Simulation summary

| Compound | Space group | Case | Functional | Remark | Result | measured |
|---|---|---|---|---|---|---|
| ordered InSe₀.₇₅S₀.₂₅ | C2/m | - | PBEsol+D3 | - | electron effective mass 0.07 m_e | - |
| ZnCd₂WN₄ | Pc | - | r2SCAN meta-GGA | - | volume 14.3 Å³/atom | - |
| TiPtSi₂ | P2₁/m | - | DFT (PBEsol) | - | formation energy -0.64 eV/atom | - |
| TaNbN | P4/nmm | (1 0 0) slab, film thickness 7.8 Å | DFT (PBEsol) | - | work function 3.73 eV | - |
| K2NiF4-type Sr₂MnO₄ | - | point defect V(Mn)⁰, 28-atom cell, μi = μi(pure element) | DFT (PBE) | - | formation energy 8.25 eV | - |
| InGaZnO₄ | R3m | (11-20) slab, film thickness 5.0 Å | PBE0+D4 | doubtful: the cell's symmetry or starting geometry may have kept it from a lower structure | ionization potential 7.21 eV | - |
| ZrSeTe | P3m1 | two-dimensional crystal, thickness 1 layer | PBE+D3(BJ) | - | work function 4.88 eV | - |
| BAlSb₂ | R3m | - | PBE+D4 | - | theoretical band gap 0.00 eV | - |
| Ga₂AsCl | Pmn2₁ | (0 1 0) slab, film thickness 8.4 Å | DFT (PBEsol) | doubtful: the cell's symmetry or starting geometry may have kept it from a lower structure | density of states within about 0.2 eV of the Fermi level 0.136 states/eV per atom | - |
| Zn₂SiO₄ phase II | - | - | MS2 | - | theoretical widest gap near the Fermi level 2.749 eV; theoretical gap between filled and empty levels 2.749 eV | Zn2SiO4 (willemite, R-3): band gap = 5.4 eV |
| InGa₂SbAs₂ | P3m1 | point defect V(Sb)⁰, 24-atom host supercell | DFT (PBEsol) | - | density of states within about 0.4 eV of the Fermi level 0.118 states/eV per atom | - |
| Pd₃Pt₃Ga₂ | Fmmm | - | DFT (PBE) | - | density 14.27 g/cm³; mean distance to the nearest neighbour 2.773 Å; lattice constant a 7.828 Å; lattice constant b 7.861 Å; lattice constant c 7.898 Å; mean distance from Pt to its 12 nearest neighbours 2.780 Å | - |
| 14H-CdI₂ | - | two-dimensional crystal, 2 layers thick | PBEsol+D3(BJ) | - | electron affinity 3.75 eV | - |
| Sn2S3Se | P3m1 | Cl substituting for S (site 3 of 3), 1 in 12 | PBE+D3(BJ) | - | substitution energy -0.37 eV | - |
| ordered Hf₀.₂₅Ti₀.₇₅Si₂ | C2 | point defect As(Si) (next to 2 Si and 4 Ti), 1 of 24 replaced | DFT (PBEsol) | - | density of states within about 0.4 eV of the Fermi level 0.329 states/eV per atom | - |
| Ti₂CrN₃ | Immm | - | DFT (PBEsol) | - | bulk modulus 291 GPa | - |